Simulation summary

When Li on Cu's site in CuAl2 [I4/mcm] is calculated with optB86b-vdW on r2SCAN geometries (remark: not checked against measurements), the solution energy (against bulk Li and bulk Cu) is 0.56 eV.
We ran ωB97X-D3(BJ) on gaseous TaCl3(NEtMe)⁺ (singlet, cation of: trichloro(ethylmethylamido)tantalum) and found that its Hirshfeld charge on the Ta atom is 0.74 e, its least positive Hirshfeld charge on one Cl atom is -0.02 e, its most positive Hirshfeld charge on one Cl atom is 0.02 e and its Hirshfeld charge on the ethylmethylamido ligand is 0.28 e.
When an O atom (bonded to C, and to Zn of the surface) of intact adsorbed HCOOH on clean amorphous InGaZnO$_{4}$ surface (adsorbed at an areal density of 0.86/nm²) is calculated with r2SCAN ΔSCF on r2SCAN+rVV10 geometries (remark: not checked against measurements; one small patch, and a learned potential made the glass; at best metastable, as a reacted form is lower), the initial-state part of the O 1s shift (relative to O bonded to C in gaseous HCOOH) is 1.86 eV.
We ran r2SCAN + transition-state theory with a kT/h prefactor on a Si dangling bond (backed by two Si and one Ge, a centre of the Pb family) near the interface of SiO$_{2}$/Si$_{0.75}$Ge$_{0.25}$(001) strained to Si (0.9 Å into the Si0.75Ge0.25 from interface 1, total charge +1, reaction: Si-H + H in a bond of the channel → bare Si + H2) (remark: one path at one site in one model; the reactants have a lower arrangement; a lower spin state wasn't relaxed; the same calculation in HSE06 missed its lab check) and found that its log10 of the zero-point-corrected forward rate per second (at 125 °C) is 2.3 and its log10 of the zero-point-corrected forward rate per second (at 400 °C) is 6.9.
When the aqueous cleavage of the B-O bond of B(OH)F-OSi(OH)3 (a cluster model of borosilicate glass) by HF (3 further explicit waters, etchant at 1 mol/L, associative path) is calculated with ωB97M-V/C-PCM//B3LYP-D4 (remark: this method missed its lab check; the change with temperature is unreliable), the log10 of the Eyring rate per bond in s⁻¹ (80 °C, 1 mol/L of etchant) is 4.2.
We ran r²SCAN on a Ga DB backed by three N atoms near the interface of SiO$_{2}$ with the polar faces of GaN (0.7 Å into the GaN from interface 1, the Ga face, (0001), of GaN against SiO2, total charge 0, reaction: Ga-H + H2O → Ga-OH + H2) (remark: one path at one site in one model; an end point may not be fully relaxed; more than one step, with one saddle converged; not checked against measurements) and found that its forward barrier is 2.66 eV.
When $\mathrm{Ga_{B}}$ in zinc blende boron monophosphide (neutral defects at 1e20 cm⁻³) is calculated with HSE06 (partly with r2SCAN force constants) + T-matrix and Boltzmann transport (remark: the same calculation in r2SCAN missed its lab check), the mean phonon-defect scattering rate from the force-constant change alone (1.5 THz) is 0.020 ns⁻¹, the mean phonon-defect scattering rate from the force-constant change alone (2 THz) is 0.064 ns⁻¹, the mean phonon-defect scattering rate from the force-constant change alone (3 THz) is 0.35 ns⁻¹, the mean phonon-defect scattering rate from the force-constant change alone (4 THz) is 1.3 ns⁻¹, the mean phonon-defect scattering rate from the force-constant change alone (6 THz) is 16 ns⁻¹ and the mean phonon-defect scattering rate from the force-constant change alone (8 THz) is 95 ns⁻¹.
When the reaction Si-O + HCl → Si-Cl + H-O of one molecule with one Si-O bond in amorphous carbon-doped silicon oxide (SiCOH) with a methyl/Si molar ratio of unity (represented by Si$_{22}$C$_{22}$O$_{33}$H$_{66}$) (at one 1.64 Å bond picked for a low transition state, with the attacked Si bonded to O at 1.61, O at 1.64, O at 1.64 and C at 1.84 Å, and the leaving O to 2 Si at an angle of 127° to the bond) is calculated with PBE0-D3(BJ) on r2SCAN+rVV10 geometries (remark: the glass is a bond-switching model), the theoretical gap of the cell at Γ (before the molecule comes) is 7.60 eV, the theoretical gap of the cell at Γ (with the molecule beside it, before it reacts) is 7.74 eV, the theoretical gap of the cell at Γ (at the transition state) is 7.40 eV and the theoretical gap of the cell at Γ (in the product) is 7.70 eV.
When Ta/N co-doped CaTiO$_{3}$ perovskite (1 Ta replacing Ti and 1 N replacing O per 8 f.u.) (zero-stress geometry in P1, lowest-energy atomic arrangement found, axes chosen so that a$_{pc}$ ≤ b$_{pc}$ ≤ c$_{pc}$) is calculated with PBEsol (remark: the same calculation in r2SCAN+rVV10 missed its lab check; functionals disagree on how polar it is; the cell is polar, so this may be a frozen ferroelectric's response), the soft-mode frequency along a is 55 cm-1, the soft-mode frequency along b is 55 cm-1, the soft-mode frequency along c is 83 cm-1, the soft-mode share of the ionic permittivity along a is 0.27, the soft-mode share of the ionic permittivity along b is 0.48 and the soft-mode share of the ionic permittivity along c is 0.25.
We ran rev-vdW-DF2//r2SCAN+rVV10 on the reaction GaBr* + F* + SiBr4(g) → GaBr2* + SiFBr3(g) at a top Ga atom (originally bonded to 3 F and 2 O) on fluorinated β-Ga2O3(010), with 11.6 F per nm² (1.37 nm² cell) (remark: not checked against measurements; a state may be metastable; the surface is metastable, as it has a lower form) and found that its reaction energy of the ligand's uptake is -0.53 eV.
When the reaction Mo(N(CH3)2)4* → Mo(N(CH3)2)3* + N(CH3)2* on Si-terminated tetragonal MoSi2(112) precovered with 3.6 N(CH3)2 per nm² (cell cross-section 1.65 nm^2) is calculated with harmonic transition-state theory on rev-vdW-DF2 (remark: this method missed its lab check on clean surfaces' barriers; DFT didn't follow the whole path; may be too fast, as any rise to the separated fragments isn't counted), the log10 of the forward rate constant in s⁻¹ (200 °C) is -18.7, the log10 of the forward rate constant in s⁻¹ (300 °C) is -14.5, the log10 of the forward rate constant in s⁻¹ (400 °C) is -11.5 and the log10 of the reaction probability per collision from the gas (300 °C, if the layer doesn't block it) is -27.1.
We ran HSE06 on $\mathrm{P_{Si}}$ in disilicon dinitride oxide [Cmc2$_{1}$] (charge 0, spin 1/2, about C1 symmetry, nucleus: Si with 1 O at 1.62 Å and 3 N at 1.71 to 1.73 Å, 3.02 Å from the atom with the most spin) (remark: this charge is never the stable one) and found that its net spin on the atom (in its Voronoi cell) is 0.012 electrons, its net s spin on the atom (in its PAW sphere) is 0.003 electrons, its net p spin on the atom (in its PAW sphere) is 0.005 electrons and its net d spin on the atom (in its PAW sphere) is 0.002 electrons.
We ran ωB97M-V//ωB97X-D3(BJ) on the gas-phase dissociation Ta(OEt)4⁻ → Ta(OEt)3 + OEt⁻ (remark: not checked against measurements) and found that its dissociation energy at 0 K is 2.95 eV.
We ran HISS on Cl on O's site in amorphous In-Ga oxide (In:Ga = 2:1) (at an O site originally bonded to Ga at 1.85 Å, In at 2.07 Å, In at 2.11 Å) (remark: a learned potential made the glass; not checked against measurements; one site in one model; may include the glass's own relaxation) and found that its transition level below conduction band (+1/-1) is -1.24 eV.
We ran PBE0-D3(BJ)/SMD//B3LYP-D4 with 12 explicit outer waters on the aqueous half-reaction [Ti(H2O)7]⁴⁺ + e⁻ ⇌ [Ti(H2O)6]³⁺ + H2O (remark: the method's mean absolute error on like measurements is 0.19 V) and found that its standard reduction potential vs SHE is 1.33 V.
We ran r2SCAN+rVV10 on polar o-ZrO$_{2}$ with 6.25% of the cations replaced by Sc and 1.56% of the O sites left vacant as compensation ((111) film, equibiaxial strain -1%, one SQS realization, cell contents Zr$_{30}$Sc$_{2}$O$_{63}$) and found that its mean Bader charge of Sc is 2.11 e, its mean Bader charge of Zr is 2.69 e and its mean Bader charge of O is -1.35 e.